Computed values

| Formula | Symmetry | System | Functional | Remark | Result |
|---|---|---|---|---|---|
| ZrGe₃O₈ | C2/m, No. 12 | under 6 GPa pressure | rigid-ion Morse (force field) | - | volume 10 Å³ per atom |
| NaLiBa₂Sb₂ | P6̄2m, No. 189 | - | PBE | - | density 4.411 g/cm³; mean distance to the nearest neighbour 3.297 Å; lattice constant a 8.427 Å; lattice constant c 10.06 Å; mean distance from the Sb site to its 9 nearest neighbours 3.423 Å |
| matlockite-type SrFCl | P4/nmm | +3% uniaxial strain along [100] | PET-MAD-S 1.6 (machine-learned potential) | - | energy relative to the unstrained cell 3.487 meV/atom; uniaxial stress, positive in tension 1.885 GPa |
| LiLaHfZrO₆ | I4̄, No. 82 | - | LDA | - | theoretical smallest direct gap 3.691 eV |
| AlSb | R3̄m, No. 166 | under 8 GPa pressure | r2SCAN | doubtful: the k-mesh, or the interpolation on it, may be too coarse | lattice constant a 3.137 Å; lattice constant c 14.28 Å; mean distance to the nearest neighbour 2.991 Å; shortest distance from Sb to its first shell of neighbours 2.991 Å; longest distance from Sb to its first shell of neighbours 3.137 Å |
| Zn5S4Te | R3m | - | PET-MAD-S 1.6 (machine-learned potential) | - | energy of formation -0.9 eV per atom |
| Na3Ca2Cl7 | I4/mmm | - | PBEsol | - | energy of formation -2.0 eV per atom |
| 2H-Si₀.₅Ge₀.₅ | - | - | PBE | - | volume 22 Å³ per atom |